Computed values

formula; symmetry; case; method; remark; E_f [eV per atom]
Sr2AgO2I; R-3m; -; WC; -; -1.9
TiIr2B4; Immm; -; RPA@r2SCAN; -; -0.5
CdB2O3F2; P31m; -; SCAN+rVV10; -; -2.5
Ta3Pd2; I4/mmm; -; HSE06; doubtful: it includes the strain energy of another functional's geometry; -0.4
W2B3; Cmcm; -; MACE-MPA-0 (machine-learned potential); -; -0.2
Ru3ZnSi2; P4/mmm; -; PET-OMat-S (machine-learned potential); -; -0.5
Ti2NbRu3; Amm2; -; r²SCAN; doubtful: it includes the strain energy of another functional's geometry; -0.2
ZrFeRhTl; F-43m; -; RPA@r2SCAN; -; -0.2
Cs2Ba2AsSb; P4mm; -; SevenNet-0 (machine-learned potential); doubtful: it relaxed to a cell whose proportions differ from the given one's by over 8%; -0.8
Sn2GePb; P-6m2; -; MS2; doubtful: it includes the strain energy of another functional's geometry; 0.2
Sn5SeTe4; R-3m; -; r²SCAN; doubtful: it includes the strain energy of another functional's geometry; -0.3
BaSrCo2O6; P4/mmm; P4/m starting geometry; revTPSS; doubtful: it includes the strain energy of another functional's geometry; -1.7